{"compound": "gaseous CF2Br2⁺", "system": "doublet, cation of: dibromodifluoromethane", "method": "ωB97X-D3(BJ)", "C–F distance (center to ligand) [Å]": 1.294, "C–Br distance (center to ligand) [Å]": 1.951, "angle Br-C-Br [deg]": 90, "bond angle ∠(Br–C–F) [deg]": 113, "angle F-C-F [deg]": 112}
{"compound": "gaseous CFI", "system": "name: fluoroiodomethylene", "method": "ωB97X-D3(BJ)", "r(C-F) [Å]": 1.289, "r(C-I) [Å]": 2.137, "bond angle ∠(F–C–I) [deg]": 107}
{"compound": "gaseous FCN", "system": "name: cyanogen fluoride", "method": "ωB97X-D3(BJ)", "r(C-F) [Å]": 1.266, "r(C-N) [Å]": 1.149, "bond angle ∠(F–C–N) [deg]": 180}
{"compound": "the reactant complex of the gas-phase reaction MoOF4 + Si(OCH3)(OSiH3)3 → MoO(OSi(OSiH3)3)F3 + CH3F", "system": "singlet; second reactant: a molecular model of a methoxy group; surface modeled: silica", "method": "ωB97X-D3(BJ)", "r_C–F (bond formed during the reaction) [Å]": 2.91, "Mayer bond order for the carbon–fluorine bond established in the course of the reaction": 0.00}
{"compound": "gaseous CFI3⁺", "system": "doublet, rearranged, cation of: fluorotriiodomethane", "method": "ωB97X-D3(BJ)", "r(C-F) [Å]": 1.322, "shortest C–I interatomic distance [Å]": 2.086}